DFT results

Calculations on Ba3TeO4Br2 (space group Amm2) with r²SCAN yield a bulk modulus of 31 GPa. With r²SCAN, we obtain for ε1-Cu3Ge (space group Pmmn) a volume of 12 Å³ per atom. Calculations on Zr₅MnSb₂ (100) (space group I4/mcm) with r²SCAN yield a work function of 3.9 eV. Calculations on MgHf₃N₄ (space group Pm-3m) (wavelength: 633, thickness: 10) with PBEsol, from the optical spectrum yield a plasma energy of the free electrons of 6.64 eV. Calculations on Ga₈SbAs₇ (space group P-42m) with r2SCAN+rVV10 yield a density of 5.39 g/cm³, an energy above competing phases of 14 meV/atom and a cohesive energy of 3.43 eV/atom. Calculations on MgCuAl₂ (space group Cmcm) with r²SCAN yield a density of 3.63 g/cm³, an energy above competing phases of -27 meV/atom, a cohesive energy of 3.39 eV/atom and a states at Fermi level of 0.27 per eV per atom. With r²SCAN, we obtain for Ta2MnAl3 (space group P63/mmc) a shear modulus of 119 GPa and a Young's modulus of 287 GPa. Calculations on Lu₄In₂O₉ (space group P-3c1) with HSE06 yield a calculated least direct gap of 4.74 eV. Calculations on In₃Te₄ (space group C2/m) with r²SCAN yield a calculated band gap of 0.0 eV. With r2SCAN+rVV10, we obtain for ilmenite-type ZnGeO₃ a formation energy of -1.8 eV per atom. With r²SCAN, we obtain for W₃Ge₄ (space group I4/mmm) a magnetic moment of 0.0 μB per atom. Calculations on PdCrSbO6 (space group P42nm) with harmonic phonons (r2SCAN+U, with PBEsol+U's Born charges) yield a lowest optical phonon at Γ (negative if imaginary) by r2SCAN+U of 73 cm⁻¹, a highest phonon at Γ without the LO shift by r2SCAN+U of 764 cm⁻¹, a lowest phonon among the waves that double the cell (negative if imaginary) by r2SCAN+U of 74 cm⁻¹, a most imaginary phonon (negative, or 0 if there is none) by r2SCAN+U of 0 cm⁻¹, a top of the phonon spectrum by r2SCAN+U of 774 cm⁻¹ and a mean phonon frequency by r2SCAN+U of 416 cm⁻¹. Calculations on Hf₃Sn (114) (space group I4/mmm) with r²SCAN yield a surface energy of 1.8 J/m². With r²SCAN, we obtain for Co₄Ga₃Ge (space group R3) (temperature: 300) (remark: without scattering by electrons or spins; metallic, and in good metals electrons carry most of the heat; the lattice part leaves out scattering by electrons, so may be too high) a lattice thermal conductivity in its best direction at 300 K by the Boltzmann equation in r2SCAN of 3.36 W/(m K), a mean lattice thermal conductivity with one isotope of each element at 300 K by the Boltzmann equation in r2SCAN of 3.21 W/(m K), a lattice thermal conductivity along a at 300 K by the Boltzmann equation in r2SCAN of 3.10 W/(m K), a lattice thermal conductivity along b at 300 K by the Boltzmann equation in r2SCAN of 3.10 W/(m K) and a lattice thermal conductivity along c at 300 K by the Boltzmann equation in r2SCAN of 3.36 W/(m K). Calculations on orthorhombic SiSe₂ with Boltzmann equation in r2SCAN+rVV10 yield a share of the lattice thermal conductivity that is tunnelling between modes at 300 K by the Boltzmann equation in r2SCAN of 2.52 %, a ratio of the best direction's lattice thermal conductivity to the worst's at 300 K by the Boltzmann equation in r2SCAN of 21.00, a lattice thermal conductivity in its worst direction at 300 K by the Boltzmann equation in r2SCAN of 0.70 W/(m K), a mean width of the phonons, as a share of their frequency, at 300 K by the Boltzmann equation in r2SCAN of 1.77 % and a mean lattice thermal conductivity in r2SCAN with dispersion forces at 300 K of 5.41 W/(m K). Calculations on PdSnSe₂ (space group Pmn2₁) with r2SCAN+rVV10 yield a density of 7.32 g/cm³, an energy above competing phases of 30 meV/atom, a cohesive energy of 3.76 eV/atom and a states at Fermi level of 0.23 per eV per atom.